amorphous SiO₂ with 4.1×10¹⁴ OH/cm², reaction O-H* + Ru(C6H6)(chd) → O-Ru(C6H6)(chd·H)* (Ru(C6H6)(chd) = (benzene)(1,3-cyclohexadiene)ruthenium) at a full inhibitor layer of bis(dimethylamino)dimethylsilane (bound by SiMe2(NMe2)2 + H* → SiC4H12N* + C2H7N; 2.1 per nm²), in-plane cell area 1.45 nm²; HSE06-D3(BJ)//r2SCAN+rVV10 (remark: not checked against measurements; one patch of a glass that a learned potential made; the slab has a lower form); TS energy relative to separated reactants 1.61 eV; activation energy from the adsorbed state 2.40 eV; shift of the transition-state energy by the inhibitor, inhibited less uninhibited surface, each at its best site 1.94 eV; reaction energy from the separated reactants to the adsorbed products 0.81 eV
clean Ru(0001) surface, reaction RuO4 → RuO3* + O* at a full inhibitor layer of butanethiol (bound by BuSH → C4H9S* + ½ H2; 5.7 per nm²), in-plane cell area 1.57 nm²; rev-vdW-DF2//r2SCAN+rVV10 (remark: not checked against measurements; from a constrained structure, not a true saddle; the inhibitors move aside, over an unknown barrier; the top may be a constrained point on the way into the layer); TS energy relative to separated reactants 0.52 eV; shift of the transition-state energy by the inhibitor, inhibited less uninhibited surface, each at its best site 5.06 eV
amorphous Al₂O₃ with 7.2×10¹⁴ OH/cm², reaction O-H* + MoO2Cl2 → O-MoO2Cl* + HCl at a full inhibitor layer of tris(dimethylamino)(methyl)silane (bound by SiMe(NMe2)3 + H* → SiC5H15N2* + C2H7N; 1.8 per nm²), less one molecule per cell,, in-plane cell area 1.11 nm²; optB88-vdW//r2SCAN+rVV10 (remark: not checked against measurements; one patch of a glass that a learned potential made; other bonds change too; the slab has a lower form); TS energy relative to separated reactants -1.06 eV; activation energy from the adsorbed state 0.42 eV; reaction energy from the separated reactants to the adsorbed products -1.64 eV; net reaction energy with reactants and products at infinite separation -0.82 eV
clean W(110) surface, reaction Zr(NMe2)4 → Zr(NMe2)3* + NMe2* (Zr(NMe2)4 = tetrakis(dimethylamido)zirconium) at a full inhibitor layer of bis(dimethylamino)dimethylsilane (bound by SiMe2(NMe2)2 → SiC4H12N* + C2H6N*; 1.3 per nm²), in-plane cell area 1.48 nm²; optB88-vdW//r2SCAN+rVV10 (remark: not checked against measurements; the inhibitors move aside, over an unknown barrier); TS energy relative to separated reactants 1.07 eV; activation energy from the adsorbed state 2.04 eV; shift of the transition-state energy by the inhibitor, inhibited less uninhibited surface, each at its best site 4.19 eV
non-crystalline Si₃N₄ with 4.3 surface NH₂ and 4.3 surface NH per square nanometer, reaction N-H* + HfCp(NMe2)3 → N-Hf(C5H5)(NMe2)2* + HNMe2 (HfCp(NMe2)3 = (cyclopentadienyl)tris(dimethylamido)hafnium) at a full inhibitor layer of benzotriazole (bound by benzotriazole + NH2* → C6H4N3* + NH3; 3.4 per nm²), in-plane cell area 1.16 nm²; HSE06-D3(BJ)//r2SCAN+rVV10 (remark: not checked against measurements; from a constrained structure, not a true saddle; its edge-sharing tetrahedra may be unusually reactive; one patch of a glass that a learned potential made; the slab has a lower form); TS energy relative to separated reactants 5.01 eV; activation energy from the adsorbed state 5.82 eV; shift of the transition-state energy by the inhibitor, inhibited less uninhibited surface, each at its best site 5.60 eV